Simulation summary

| Compound | Space group | System | Method | Remark | Result |
|---|---|---|---|---|---|
| zincblende aluminum arsenide | - | magnesium substitutional on aluminum, charge -1, defect conc. 1E20 cm-3, w/o free-carrier scattering | r²SCAN + T-matrix and Boltzmann transport | this method missed its lab check on dopants that give free carriers; the defect's scattering is probably a little low | average inverse relaxation time for phonon-defect scattering at 0.5 THz (force-constant change ΔK only) 0.0082 ns⁻¹; average inverse relaxation time for phonon-defect scattering at 1 THz (force-constant change ΔK only) 0.15 ns⁻¹; average inverse relaxation time for phonon-defect scattering at 1.5 THz (force-constant change ΔK only) 1.0 ns⁻¹; average inverse relaxation time for phonon-defect scattering at 2 THz (force-constant change ΔK only) 8.8 ns⁻¹; average inverse relaxation time for phonon-defect scattering at 3 THz (force-constant change ΔK only) 57 ns⁻¹; average inverse relaxation time for phonon-defect scattering at 4 THz (force-constant change ΔK only) 31 ns⁻¹ |
| zincblende silicon carbide | - | tellurium substitutional on carbon, charge +2, defect conc. 1E20 cm-3, w/o free-carrier scattering | HSE06 (partly with r²SCAN force constants) + T-matrix and Boltzmann transport | the same calculation in r2SCAN missed its lab check on dopants that give free carriers; the defect's scattering is probably a little low | average inverse relaxation time for phonon-defect scattering at 2 THz (force-constant change ΔK only) 0.082 ns⁻¹; average inverse relaxation time for phonon-defect scattering at 3 THz (force-constant change ΔK only) 0.48 ns⁻¹; average inverse relaxation time for phonon-defect scattering at 4 THz (force-constant change ΔK only) 1.9 ns⁻¹; average inverse relaxation time for phonon-defect scattering at 6 THz (force-constant change ΔK only) 18 ns⁻¹; average inverse relaxation time for phonon-defect scattering at 8 THz (force-constant change ΔK only) 180 ns⁻¹; average inverse relaxation time for phonon-defect scattering at 12 THz (force-constant change ΔK only) 92 ns⁻¹ |
| wurtzite zinc(II) oxide | P63mc | phosphorus substitutional on oxygen, charge -1, defect conc. 1E20 cm-3, w/o free-carrier scattering | HSE06 (partly with r²SCAN force constants) + T-matrix and Boltzmann transport | the same calculation in r2SCAN missed its lab check on dopants that give free carriers; the defect's scattering is probably a little low; the change in the bonds probably reaches beyond the atoms calculated; the longest shear waves are probably too slow | average inverse relaxation time for phonon-defect scattering at 0.5 THz (force-constant change ΔK only) 0.032 ns⁻¹; average inverse relaxation time for phonon-defect scattering at 1 THz (force-constant change ΔK only) 0.50 ns⁻¹ |
| β-silicon nitride | P63/m | magnesium in an interstitial position, charge +2, defect conc. 1E20 cm-3, w/o free-carrier scattering | r²SCAN + T-matrix and Boltzmann transport | this method missed its lab check on dopants that give free carriers; the defect's scattering is probably a little low; this method makes the pure crystal's conductivity far too high; rough, as an atom is too loosely held to be harmonic | average inverse relaxation time for phonon-defect scattering at 2 THz (force-constant change ΔK only) 0.49 ns⁻¹; average inverse relaxation time for phonon-defect scattering at 3 THz (force-constant change ΔK only) 5.6 ns⁻¹; average inverse relaxation time for phonon-defect scattering at 4 THz (force-constant change ΔK only) 5.4 ns⁻¹; average inverse relaxation time for phonon-defect scattering at 6 THz (force-constant change ΔK only) 14 ns⁻¹; average inverse relaxation time for phonon-defect scattering at 8 THz (force-constant change ΔK only) 37 ns⁻¹; average inverse relaxation time for phonon-defect scattering at 12 THz (force-constant change ΔK only) 50 ns⁻¹ |
| ZnInGaO4 (indium gallium zinc oxide) | R3m | yttrium substitutional on indium, ordered cell, neutral defect density 1e20 cm⁻³ | HSE06 (partly with r²SCAN force constants) + T-matrix and Boltzmann transport | the same calculation in r2SCAN missed its lab check; the real, disordered material conducts heat much less well | average inverse relaxation time for phonon-defect scattering at 0.5 THz (force-constant change ΔK only) 0.0015 ns⁻¹; average inverse relaxation time for phonon-defect scattering at 1 THz (force-constant change ΔK only) 0.023 ns⁻¹; average inverse relaxation time for phonon-defect scattering at 1.5 THz (force-constant change ΔK only) 0.11 ns⁻¹; average inverse relaxation time for phonon-defect scattering at 2 THz (force-constant change ΔK only) 4.2 ns⁻¹; average inverse relaxation time for phonon-defect scattering at 3 THz (force-constant change ΔK only) 15 ns⁻¹; average inverse relaxation time for phonon-defect scattering at 4 THz (force-constant change ΔK only) 12 ns⁻¹ |
| alpha-gallia | R-3c | hydrogen substitutional on oxygen, charge +1, defect conc. 1E20 cm-3, w/o free-carrier scattering | r²SCAN + T-matrix and Boltzmann transport | this method missed its lab check on dopants that give free carriers; the defect's scattering is probably a little low | average inverse relaxation time for phonon-defect scattering at 1.5 THz (force-constant change ΔK only) 0.72 ns⁻¹; average inverse relaxation time for phonon-defect scattering at 2 THz (force-constant change ΔK only) 2.7 ns⁻¹; average inverse relaxation time for phonon-defect scattering at 3 THz (force-constant change ΔK only) 26 ns⁻¹; average inverse relaxation time for phonon-defect scattering at 4 THz (force-constant change ΔK only) 50 ns⁻¹; average inverse relaxation time for phonon-defect scattering at 6 THz (force-constant change ΔK only) 61 ns⁻¹; average inverse relaxation time for phonon-defect scattering at 8 THz (force-constant change ΔK only) 52 ns⁻¹ |
| α-aluminium oxide | - | indium substitutional on aluminum, 1×10²⁰ cm⁻³ defects in the -2 charge state, In displaced from the lattice site on relaxation, without phonon–carrier scattering | HSE06 (partly with r²SCAN force constants) + T-matrix and Boltzmann transport | the same calculation in r2SCAN missed its lab check on dopants that give free carriers; the defect's scattering is probably a little low | average inverse relaxation time for phonon-defect scattering at 2 THz (force-constant change ΔK only) 1.8 ns⁻¹; average inverse relaxation time for phonon-defect scattering at 3 THz (force-constant change ΔK only) 8.3 ns⁻¹; average inverse relaxation time for phonon-defect scattering at 4 THz (force-constant change ΔK only) 26 ns⁻¹; average inverse relaxation time for phonon-defect scattering at 6 THz (force-constant change ΔK only) 270 ns⁻¹; average inverse relaxation time for phonon-defect scattering at 8 THz (force-constant change ΔK only) 220 ns⁻¹; average inverse relaxation time for phonon-defect scattering at 12 THz (force-constant change ΔK only) 270 ns⁻¹ |
| diamond (carbon) | - | substitutional oxygen, defect charge -1, spin moment 1 μ_B, 1×10²⁰ defects per cm³, phonon-electron scattering not included | r²SCAN + T-matrix and Boltzmann transport | this method missed its lab check on dopants that give free carriers; leaves out scattering by the defect's spin or reorientation; rough, as its spin state depends on the k-points | average inverse relaxation time for phonon-defect scattering at 4 THz (force-constant change ΔK only) 0.42 ns⁻¹; average inverse relaxation time for phonon-defect scattering at 6 THz (force-constant change ΔK only) 2.6 ns⁻¹; average inverse relaxation time for phonon-defect scattering at 8 THz (force-constant change ΔK only) 12 ns⁻¹; average inverse relaxation time for phonon-defect scattering at 12 THz (force-constant change ΔK only) 170 ns⁻¹; average inverse relaxation time for phonon-defect scattering at 16 THz (force-constant change ΔK only) 140 ns⁻¹; average inverse relaxation time for phonon-defect scattering at 24 THz (force-constant change ΔK only) 100 ns⁻¹ |
| wurtzite aluminum nitride | P63mc | sodium in an interstitial position, charge +1, defect conc. 1E20 cm-3, w/o free-carrier scattering | HSE06 (partly with r²SCAN force constants) + T-matrix and Boltzmann transport | the same calculation in r2SCAN missed its lab check on dopants that give free carriers; the defect's scattering is probably a little low | average inverse relaxation time for phonon-defect scattering at 2 THz (force-constant change ΔK only) 0.15 ns⁻¹; average inverse relaxation time for phonon-defect scattering at 3 THz (force-constant change ΔK only) 0.76 ns⁻¹; average inverse relaxation time for phonon-defect scattering at 4 THz (force-constant change ΔK only) 2.4 ns⁻¹; average inverse relaxation time for phonon-defect scattering at 6 THz (force-constant change ΔK only) 21 ns⁻¹; average inverse relaxation time for phonon-defect scattering at 8 THz (force-constant change ΔK only) 94 ns⁻¹; average inverse relaxation time for phonon-defect scattering at 12 THz (force-constant change ΔK only) 130 ns⁻¹ |
| alpha-germanium | - | substitutional sulfur, defect charge +1, spin moment 1 μ_B, 1×10²⁰ defects per cm³, phonon-electron scattering not included | r²SCAN + T-matrix and Boltzmann transport | this method missed its lab check on dopants that give free carriers; leaves out scattering by the defect's spin or reorientation; sensitive to a small gap between the defect's levels | average inverse relaxation time for phonon-defect scattering at 0.5 THz (force-constant change ΔK only) 0.23 ns⁻¹; average inverse relaxation time for phonon-defect scattering at 1 THz (force-constant change ΔK only) 5.2 ns⁻¹; average inverse relaxation time for phonon-defect scattering at 1.5 THz (force-constant change ΔK only) 57 ns⁻¹; average inverse relaxation time for phonon-defect scattering at 2 THz (force-constant change ΔK only) 85 ns⁻¹; average inverse relaxation time for phonon-defect scattering at 3 THz (force-constant change ΔK only) 43 ns⁻¹; average inverse relaxation time for phonon-defect scattering at 4 THz (force-constant change ΔK only) 110 ns⁻¹ |
| ZB gallium(III) arsenide | - | carbon substitutional on gallium, charge +1, defect conc. 1E20 cm-3, w/o free-carrier scattering | HSE06 (partly with r²SCAN force constants) + T-matrix and Boltzmann transport | the same calculation in r2SCAN missed its lab check on dopants that give free carriers; the defect's scattering is probably a little low | average inverse relaxation time for phonon-defect scattering at 0.5 THz (force-constant change ΔK only) 0.0058 ns⁻¹; average inverse relaxation time for phonon-defect scattering at 1 THz (force-constant change ΔK only) 0.13 ns⁻¹; average inverse relaxation time for phonon-defect scattering at 1.5 THz (force-constant change ΔK only) 1.6 ns⁻¹; average inverse relaxation time for phonon-defect scattering at 2 THz (force-constant change ΔK only) 16 ns⁻¹; average inverse relaxation time for phonon-defect scattering at 3 THz (force-constant change ΔK only) 67 ns⁻¹; average inverse relaxation time for phonon-defect scattering at 4 THz (force-constant change ΔK only) 17 ns⁻¹ |
| diamond cubic Si | Fd-3m | Tl on Si's site, charge -1, no free-carrier scattering, 1e20 defects/cm³ | HSE06 (partly with r²SCAN force constants) + T-matrix and Boltzmann transport | the same calculation in r2SCAN missed its lab check on dopants that give free carriers | average inverse relaxation time for phonon-defect scattering at 1 THz (force-constant change ΔK only) 0.027 ns⁻¹; average inverse relaxation time for phonon-defect scattering at 1.5 THz (force-constant change ΔK only) 0.14 ns⁻¹; average inverse relaxation time for phonon-defect scattering at 2 THz (force-constant change ΔK only) 0.51 ns⁻¹; average inverse relaxation time for phonon-defect scattering at 3 THz (force-constant change ΔK only) 10 ns⁻¹; average inverse relaxation time for phonon-defect scattering at 4 THz (force-constant change ΔK only) 110 ns⁻¹; average inverse relaxation time for phonon-defect scattering at 6 THz (force-constant change ΔK only) 60 ns⁻¹ |